Simulation summary

Task: estimate the r2SCAN meta-GGA result for IrP₃H₃ (space group C2/m).
Answer: average volume per atom 12 A^3/atom

Q: What does r2SCAN meta-GGA give for Cu2Mn2OTe2 (space group I4/mmm)?
A: The average volume per atom is 18 A^3/atom.

Task: estimate the r2SCAN meta-GGA result for YbHfF6 (space group Fm-3m).
Answer: average volume per atom 20 A^3/atom

Q: What does r²SCAN+rVV10 give for Cs3Ru4P5 (space group C2/m)?
A: The average volume per atom is 24 A^3/atom.

Task: estimate the r²SCAN+rVV10 result for Ba₃Al₂C₁₂ (space group P-6m2).
Answer: average volume per atom 15 A^3/atom

Task: estimate the r2SCAN meta-GGA result for CsScTeS (space group Pnma).
Answer: average volume per atom 32 A^3/atom

Task: estimate the r²SCAN+U result for Na₂Fe₂F₇ (space group Imma).
Answer: average volume per atom 13 A^3/atom

Task: estimate the HSE06 hybrid DFT result for Rb₂MnF₅ (space group P4/mmm).
Answer: average volume per atom 20 A^3/atom